Simulation summary

Within rev-vdW-DF2, the reaction Ta((CH3)3CN)(N(CH3)2)3(g) + 6 Al(C2H5)3(g) → Al3Ta(s) + 3 Al(N(CH3)2)(C2H5)2(g) + (CH3)3CNH2(g) + 12 C2H4(g) + 5 H2(g) (remark: this method missed its lab check, putting depositions too far uphill) is found to have a reaction energy from total electronic energies of 8.79 eV, a Gibbs free energy of reaction at 200 °C and 1 bar partial pressure of each gas of -1.18 eV, a Gibbs free energy of reaction at 300 °C and 1 bar partial pressure of each gas of -2.96 eV and a Gibbs free energy of reaction at 400 °C and 1 bar partial pressure of each gas of -4.72 eV.
the reaction 15/4 Cu(s) + SiH4(g) → 1/4 Cu15Si4(s) + 2 H2(g) was studied in r²SCAN+rVV10//rev-vdW-DF2 (remark: not checked against measurements), where its reaction energy from total electronic energies equals -0.60 eV, its Gibbs free energy of reaction at 200 °C and 1 bar partial pressure of each gas equals -1.19 eV, its Gibbs free energy of reaction at 300 °C and 1 bar partial pressure of each gas equals -1.30 eV and its Gibbs free energy of reaction at 400 °C and 1 bar partial pressure of each gas equals -1.42 eV.
Within rev-vdW-DF2, the reaction 2 NiCp(NO)(g) + SiCl4(g) + 8 H2(g) → Ni2Si(s) + 2 CpH(g) + 4 HCl(g) + 2 NH3(g) + 2 H2O(g) (remark: this method missed its lab check, putting depositions too far uphill) is found to have a reaction energy from total electronic energies of -5.05 eV, a Gibbs free energy of reaction at 200 °C and 1 bar partial pressure of each gas of -4.10 eV, a Gibbs free energy of reaction at 300 °C and 1 bar partial pressure of each gas of -4.12 eV and a Gibbs free energy of reaction at 400 °C and 1 bar partial pressure of each gas of -4.11 eV.
the reaction 3 Ir(EtCp)(cod)(g) + 5 SiH2Cl2(g) → Ir3Si5(s) + 3 cyclo[C(CHCH3)CHCHCHCH](g) + 3 CHCCCH(g) + 6 C2H2(g) + 21/2 H2(g) + 10 HCl(g) (cod: 1,5-cyclooctadiene) was studied in RPBE//rev-vdW-DF2 (remark: this method missed its lab check, putting depositions too far uphill), where its reaction energy from total electronic energies equals 30.60 eV, its Gibbs free energy of reaction at 200 °C and 1 bar partial pressure of each gas equals 9.52 eV, its Gibbs free energy of reaction at 300 °C and 1 bar partial pressure of each gas equals 5.83 eV and its Gibbs free energy of reaction at 400 °C and 1 bar partial pressure of each gas equals 2.10 eV.
Within r²SCAN+rVV10//rev-vdW-DF2, the reaction Ir(acac)3(g) + 9 (CH3)2NNH2(g) → Ir(s) + 9 CH3NCH2(g) + 9 HCN(g) + 6 CO(g) + 39/2 H2(g) (acac: acetylacetonate) (remark: this method missed its lab check, putting depositions too far uphill) is found to have a reaction energy from total electronic energies of 29.02 eV, a Gibbs free energy of reaction at 200 °C and 1 bar partial pressure of each gas of -0.04 eV, a Gibbs free energy of reaction at 300 °C and 1 bar partial pressure of each gas of -4.89 eV and a Gibbs free energy of reaction at 400 °C and 1 bar partial pressure of each gas of -9.79 eV.
the reaction RhH(PF3)4(g) → 1/3 Rh2P(s) + 1/3 Rh(s) + 11/3 PF3(g) + HF(g) was studied in r²SCAN+rVV10//rev-vdW-DF2 (remark: this method missed its lab check, putting depositions too far uphill), where its reaction energy from total electronic energies equals 2.37 eV, its Gibbs free energy of reaction at 200 °C and 1 bar partial pressure of each gas equals -0.49 eV, its Gibbs free energy of reaction at 300 °C and 1 bar partial pressure of each gas equals -1.04 eV and its Gibbs free energy of reaction at 400 °C and 1 bar partial pressure of each gas equals -1.58 eV.
the reaction 1/2 CoSi(s) + SiH2I2(g) → 1/2 CoSi2(s) + 1/2 SiI4(g) + H2(g) was studied in r²SCAN+rVV10//rev-vdW-DF2 (remark: not checked against measurements), where its reaction energy from total electronic energies equals -0.19 eV, its Gibbs free energy of reaction at 200 °C and 1 bar partial pressure of each gas equals -0.37 eV, its Gibbs free energy of reaction at 300 °C and 1 bar partial pressure of each gas equals -0.40 eV and its Gibbs free energy of reaction at 400 °C and 1 bar partial pressure of each gas equals -0.43 eV.
the reaction 20/3 Al3Sc(s) + Sc(acac)3(g) → 5 Al4C3(s) + 2 Sc2O3(s) + 11/3 ScH2(s) + 41/6 H2(g) (acac: acetylacetonate) was studied in optB88-vdW//rev-vdW-DF2 (remark: this method missed its lab check, putting depositions too far uphill), where its reaction energy from total electronic energies equals -23.13 eV, its Gibbs free energy of reaction at 200 °C and 1 bar partial pressure of each gas equals -27.12 eV, its Gibbs free energy of reaction at 300 °C and 1 bar partial pressure of each gas equals -27.42 eV and its Gibbs free energy of reaction at 400 °C and 1 bar partial pressure of each gas equals -27.74 eV.
Within r²SCAN+rVV10//rev-vdW-DF2, the reaction 2 Ru(tmm)(CO)3(g) + 7 SiH2Cl2(g) → Ru2Si3(s) + 4 SiCl2(g) + 4 C2H2(g) + 6 CO(g) + 6 H2(g) + 6 HCl(g) (tmm: trimethylenemethane) (remark: this method missed its lab check, putting depositions too far uphill) is found to have a reaction energy from total electronic energies of 23.29 eV, a Gibbs free energy of reaction at 200 °C and 1 bar partial pressure of each gas of 10.46 eV, a Gibbs free energy of reaction at 300 °C and 1 bar partial pressure of each gas of 8.10 eV and a Gibbs free energy of reaction at 400 °C and 1 bar partial pressure of each gas of 5.74 eV.
Within rev-vdW-DF2, the reaction 6 Al(CH3)3(g) + 1/2 [ScBr3]2(g) → Al3Sc(s) + 3 AlBr(g) + 18 CH3(g) (remark: this method missed its lab check, putting depositions too far uphill) is found to have a reaction energy from total electronic energies of 36.78 eV, a Gibbs free energy of reaction at 200 °C and 1 bar partial pressure of each gas of 25.95 eV, a Gibbs free energy of reaction at 300 °C and 1 bar partial pressure of each gas of 24.03 eV and a Gibbs free energy of reaction at 400 °C and 1 bar partial pressure of each gas of 22.14 eV.
the reaction 4 TiAl(s) + AlCl3(g) → 5/2 TiAl2(s) + 3/2 TiCl2(s) was studied in rev-vdW-DF2 (remark: this method missed its lab check, putting depositions too far uphill), where its reaction energy from total electronic energies equals -2.17 eV, its Gibbs free energy of reaction at 200 °C and 1 bar partial pressure of each gas equals -0.99 eV, its Gibbs free energy of reaction at 300 °C and 1 bar partial pressure of each gas equals -0.77 eV and its Gibbs free energy of reaction at 400 °C and 1 bar partial pressure of each gas equals -0.54 eV.
Within optB88-vdW//rev-vdW-DF2, the reaction 4 RhAl(s) + Rh(acac)3(g) → 2 Al2O3(s) + 5 Rh(s) + 39/4 C(s) + 21/4 CH4(g) (acac: acetylacetonate) (remark: this method missed its lab check, putting depositions too far uphill) is found to have a reaction energy from total electronic energies of -17.18 eV, a Gibbs free energy of reaction at 200 °C and 1 bar partial pressure of each gas of -19.26 eV, a Gibbs free energy of reaction at 300 °C and 1 bar partial pressure of each gas of -19.60 eV and a Gibbs free energy of reaction at 400 °C and 1 bar partial pressure of each gas of -19.93 eV.
Within rev-vdW-DF2, the reaction MoH2Cp2(g) + 2 SiH4(g) → MoSi2(s) + 2 CpH(g) + 4 H2(g) (remark: this method missed its lab check, putting depositions too far uphill) is found to have a reaction energy from total electronic energies of -1.60 eV, a Gibbs free energy of reaction at 200 °C and 1 bar partial pressure of each gas of -3.39 eV, a Gibbs free energy of reaction at 300 °C and 1 bar partial pressure of each gas of -3.75 eV and a Gibbs free energy of reaction at 400 °C and 1 bar partial pressure of each gas of -4.12 eV.
the reaction Rh(C2H4)2(acac)(g) + 8 H2O(g) → Rh(s) + 2 C2H4(g) + 5 CO2(g) + 23/2 H2(g) (acac: acetylacetonate) was studied in rev-vdW-DF2 (remark: this method missed its lab check, putting depositions too far uphill), where its reaction energy from total electronic energies equals 4.54 eV, its Gibbs free energy of reaction at 200 °C and 1 bar partial pressure of each gas equals -2.99 eV, its Gibbs free energy of reaction at 300 °C and 1 bar partial pressure of each gas equals -4.10 eV and its Gibbs free energy of reaction at 400 °C and 1 bar partial pressure of each gas equals -5.24 eV.
Within r²SCAN+rVV10//rev-vdW-DF2, the reaction WOCl4(g) + 7 SiHCl3(g) → WSi2(s) + 4 SiCl4(g) + SiCl3OH(g) + 6 HCl(g) (remark: this method missed its lab check, putting depositions too far uphill) is found to have a reaction energy from total electronic energies of 0.84 eV, a Gibbs free energy of reaction at 200 °C and 1 bar partial pressure of each gas of -0.62 eV, a Gibbs free energy of reaction at 300 °C and 1 bar partial pressure of each gas of -0.92 eV and a Gibbs free energy of reaction at 400 °C and 1 bar partial pressure of each gas of -1.22 eV.
Within optB88-vdW//rev-vdW-DF2, the net reaction Ni(CH2CHCH2)2(g) + Si2H6(g) = NiSi2(s) + 3C2H2(g) + 5H2(g) (remark: this method missed its lab check, putting depositions too far uphill) is found to have a reaction energy from total electronic energies of 4.78 eV, a Gibbs free energy of reaction at 200 °C and 1 bar partial pressure of each gas of 0.44 eV, a Gibbs free energy of reaction at 300 °C and 1 bar partial pressure of each gas of -0.32 eV and a Gibbs free energy of reaction at 400 °C and 1 bar partial pressure of each gas of -1.09 eV.
Within rev-vdW-DF2, the reaction Ru(acac)3(g) + 9 Zn(C2H5)2(g) → Ru(s) + 9 Zn(g) + 45/2 C2H4(g) + 6 CO(g) + 21/2 H2(g) (acac: acetylacetonate) (remark: this method missed its lab check, putting depositions too far uphill) is found to have a reaction energy from total electronic energies of 28.63 eV, a Gibbs free energy of reaction at 200 °C and 1 bar partial pressure of each gas of 0.78 eV, a Gibbs free energy of reaction at 300 °C and 1 bar partial pressure of each gas of -4.27 eV and a Gibbs free energy of reaction at 400 °C and 1 bar partial pressure of each gas of -9.28 eV.
Within rev-vdW-DF2, the reaction Ru(chd)(CO)3(g) + SiHCl3(g) → RuSi(s) + C6H6(g) + 3 CO(g) + 3 HCl(g) (chd: 1,3-cyclohexadiene) (remark: this method missed its lab check, putting depositions too far uphill) is found to have a reaction energy from total electronic energies of 3.63 eV, a Gibbs free energy of reaction at 200 °C and 1 bar partial pressure of each gas of -0.08 eV, a Gibbs free energy of reaction at 300 °C and 1 bar partial pressure of each gas of -0.77 eV and a Gibbs free energy of reaction at 400 °C and 1 bar partial pressure of each gas of -1.45 eV.
Within RPBE//rev-vdW-DF2, the reaction NiCp(NO)(g) + 3 H2(g) → Ni(s) + CpH(g) + NH3(g) + H2O(g) (remark: this method missed its lab check, putting depositions too far uphill) is found to have a reaction energy from total electronic energies of -3.10 eV, a Gibbs free energy of reaction at 200 °C and 1 bar partial pressure of each gas of -2.21 eV, a Gibbs free energy of reaction at 300 °C and 1 bar partial pressure of each gas of -2.14 eV and a Gibbs free energy of reaction at 400 °C and 1 bar partial pressure of each gas of -2.05 eV.
the reaction Cu(dmap)2(g) + 4 AlH3(N(CH3)3)(g) → CuAl2(s) + 2 AlH2(dmap)(g) + 4 N(CH3)3(g) + 4 H2(g) (dmap: 1-dimethylamino-2-propoxide) was studied in optB88-vdW//rev-vdW-DF2 (remark: this method missed its lab check, putting depositions too far uphill), where its reaction energy from total electronic energies equals -2.98 eV, its Gibbs free energy of reaction at 200 °C and 1 bar partial pressure of each gas equals -6.24 eV, its Gibbs free energy of reaction at 300 °C and 1 bar partial pressure of each gas equals -6.87 eV and its Gibbs free energy of reaction at 400 °C and 1 bar partial pressure of each gas equals -7.50 eV.
the reaction Pt(CH2CHCH2)2(g) + SiH3CH3(g) → PtSi(s) + CH3CHCH2(g) + C2H4(g) + C2H2(g) + 2 H2(g) was studied in r²SCAN+rVV10//rev-vdW-DF2 (remark: this method missed its lab check, putting depositions too far uphill), where its reaction energy from total electronic energies equals 0.52 eV, its Gibbs free energy of reaction at 200 °C and 1 bar partial pressure of each gas equals -1.73 eV, its Gibbs free energy of reaction at 300 °C and 1 bar partial pressure of each gas equals -2.15 eV and its Gibbs free energy of reaction at 400 °C and 1 bar partial pressure of each gas equals -2.56 eV.
Within optB88-vdW//rev-vdW-DF2, the reaction RuSi(s) + SiH2Cl2(g) → 1/2 Ru2Si3(s) + 1/2 SiCl4(g) + H2(g) (remark: not checked against measurements) is found to have a reaction energy from total electronic energies of -0.39 eV, a Gibbs free energy of reaction at 200 °C and 1 bar partial pressure of each gas of -0.56 eV, a Gibbs free energy of reaction at 300 °C and 1 bar partial pressure of each gas of -0.59 eV and a Gibbs free energy of reaction at 400 °C and 1 bar partial pressure of each gas of -0.62 eV.
Within rev-vdW-DF2, the reaction 1/2 Rh(s) + N2O(g) → 1/2 RhO2(s) + N2(g) (remark: not checked against measurements) is found to have a reaction energy from total electronic energies of -1.69 eV, a Gibbs free energy of reaction at 200 °C and 1 bar partial pressure of each gas of -1.63 eV, a Gibbs free energy of reaction at 300 °C and 1 bar partial pressure of each gas of -1.61 eV and a Gibbs free energy of reaction at 400 °C and 1 bar partial pressure of each gas of -1.59 eV.
Within rev-vdW-DF2, the reaction 3 Rh(C2H4)2Cp(g) + 4/3 Si3H8(g) → Rh3Si4(s) + 3 CpH(g) + 6 C2H4(g) + 23/6 H2(g) (remark: this method missed its lab check, putting depositions too far uphill) is found to have a reaction energy from total electronic energies of -4.92 eV, a Gibbs free energy of reaction at 200 °C and 1 bar partial pressure of each gas of -10.51 eV, a Gibbs free energy of reaction at 300 °C and 1 bar partial pressure of each gas of -11.60 eV and a Gibbs free energy of reaction at 400 °C and 1 bar partial pressure of each gas of -12.68 eV.
Within r²SCAN+rVV10//rev-vdW-DF2, the reaction 3 MoH2Cp2(g) + 2 Si2Cl6(g) → Mo3Si(s) + 3 SiCl4(g) + 6 CpH(g) (remark: this method missed its lab check, putting depositions too far uphill) is found to have a reaction energy from total electronic energies of -0.63 eV, a Gibbs free energy of reaction at 200 °C and 1 bar partial pressure of each gas of -3.54 eV, a Gibbs free energy of reaction at 300 °C and 1 bar partial pressure of each gas of -4.17 eV and a Gibbs free energy of reaction at 400 °C and 1 bar partial pressure of each gas of -4.78 eV.
the reaction Mo((CH3)3CN)2Cl2(g) + 1/2 N2H4(g) → Mo(s) + 2 CH3C(CH2)CH3(g) + H2(g) + 3/2 N2(g) + 2 HCl(g) was studied in r²SCAN+rVV10//rev-vdW-DF2 (remark: this method missed its lab check, putting depositions too far uphill), where its reaction energy from total electronic energies equals 3.14 eV, its Gibbs free energy of reaction at 200 °C and 1 bar partial pressure of each gas equals -0.96 eV, its Gibbs free energy of reaction at 300 °C and 1 bar partial pressure of each gas equals -1.68 eV and its Gibbs free energy of reaction at 400 °C and 1 bar partial pressure of each gas equals -2.40 eV.
the reaction 2 TaI5(g) + 11 [Al(CH3)2Cl]2(g) → Ta2Al(s) + 10 Al(CH3)2I(g) + 11 Al(CH3)Cl2(g) + 13 CH3(g) was studied in RPBE//rev-vdW-DF2 (remark: this method missed its lab check, putting depositions too far uphill), where its reaction energy from total electronic energies equals 29.00 eV, its Gibbs free energy of reaction at 200 °C and 1 bar partial pressure of each gas equals 10.45 eV, its Gibbs free energy of reaction at 300 °C and 1 bar partial pressure of each gas equals 7.00 eV and its Gibbs free energy of reaction at 400 °C and 1 bar partial pressure of each gas equals 3.60 eV.
Within RPBE//rev-vdW-DF2, the reaction TiBr4(g) + 4 SiH3N(CH3)2(g) → TiSi2(s) + 4 CH3NCH2(g) + 2 SiBr2(g) + 8 H2(g) (remark: this method missed its lab check, putting depositions too far uphill) is found to have a reaction energy from total electronic energies of 7.68 eV, a Gibbs free energy of reaction at 200 °C and 1 bar partial pressure of each gas of 1.20 eV, a Gibbs free energy of reaction at 300 °C and 1 bar partial pressure of each gas of 0.07 eV and a Gibbs free energy of reaction at 400 °C and 1 bar partial pressure of each gas of -1.08 eV.
the reaction 2 RuAl(s) + Al(CH3)3(g) → Ru2Al3(s) + 3/4 C(s) + 9/4 CH4(g) was studied in rev-vdW-DF2 (remark: this method missed its lab check, putting depositions too far uphill), where its reaction energy from total electronic energies equals -2.11 eV, its Gibbs free energy of reaction at 200 °C and 1 bar partial pressure of each gas equals -2.40 eV, its Gibbs free energy of reaction at 300 °C and 1 bar partial pressure of each gas equals -2.47 eV and its Gibbs free energy of reaction at 400 °C and 1 bar partial pressure of each gas equals -2.52 eV.
Within rev-vdW-DF2, the reaction 1.321 TaSi2(s) + TaF5(g) → 0.4643 Ta5Si3(s) + 5/4 SiF4(g) (remark: this method missed its lab check, putting depositions too far uphill) is found to have a reaction energy from total electronic energies of -1.24 eV, a Gibbs free energy of reaction at 200 °C and 1 bar partial pressure of each gas of -1.23 eV, a Gibbs free energy of reaction at 300 °C and 1 bar partial pressure of each gas of -1.24 eV and a Gibbs free energy of reaction at 400 °C and 1 bar partial pressure of each gas of -1.24 eV.
Within r²SCAN+rVV10//rev-vdW-DF2, the reaction 4/3 Al(C2H5)3(g) + NiCp(NO)(g) → NiAl(s) + 1/3 AlCp(g) + 2/3 CpH(g) + 4 C2H4(g) + 5/3 H2(g) + NO(g) (remark: this method missed its lab check, putting depositions too far uphill) is found to have a reaction energy from total electronic energies of 3.78 eV, a Gibbs free energy of reaction at 200 °C and 1 bar partial pressure of each gas of -0.18 eV, a Gibbs free energy of reaction at 300 °C and 1 bar partial pressure of each gas of -0.89 eV and a Gibbs free energy of reaction at 400 °C and 1 bar partial pressure of each gas of -1.58 eV.
Within RPBE//rev-vdW-DF2, the reaction Ti(CH3CH(CH3)O)4(g) + 3/2 [AlCl3]2(g) + 5/2 H2(g) → Al3Ti(s) + 4 CH3C(CH3)O(g) + 9 HCl(g) (remark: this method missed its lab check, putting depositions too far uphill) is found to have a reaction energy from total electronic energies of 14.44 eV, a Gibbs free energy of reaction at 200 °C and 1 bar partial pressure of each gas of 7.84 eV, a Gibbs free energy of reaction at 300 °C and 1 bar partial pressure of each gas of 6.62 eV and a Gibbs free energy of reaction at 400 °C and 1 bar partial pressure of each gas of 5.41 eV.